{"compound": "Ru₅Ni₃", "space_group": "Pmm2", "system": "(001) in-plane biaxial strain of -3.6%", "method": "PET-OMat-S (machine-learned potential)", "volume [A^3/atom]": 12.3}
{"compound": "AlCu", "space_group": "P4/mmm", "system": "(110) in-plane biaxial strain of +1%", "method": "PET-OMAD-S (machine-learned potential)", "remark": "doubtful: it relaxed to a cell whose proportions differ from the given one's by over 8%", "E(ε) − E(0) [meV per atom]": 1.769, "⟨σ∥⟩ (tension positive) [GPa]": 2.222}